First-principles data

ordered SrMg$_{0.5}$Zn$_{0.5}$ (R3m) by rVV10 -> mean density of states in a window of roughly ±0.4 eV centred on E$_F$ 0.972 states/eV per atom
Ni2Co3Cu3Al8 (Amm2) by DFT-PBEsol -> mean density of states in a window of roughly ±0.4 eV centred on E$_F$ 0.448 states/eV per atom, enthalpy of mixing ΔH$_{mix}$ from the Cmmm end members NiCu$_3$Al$_4$ and NiCo$_3$Al$_4$ -3.075 meV atom⁻¹
wolframite InTaO4 (P2/c), Re substituting for Ta, 1 in 4 by RS-DDH (remark: doubtful) -> calculated largest spacing between adjacent energy levels near the Fermi level 2.455 eV
Hf$_2$Zr$_2$C$_3$O (R$\bar{3}$m), S$_{\mathrm{O}}$, 1 in every 4 substituted by MACE-MPA-0 (machine-learned potential) -> substitution energy 2.7 eV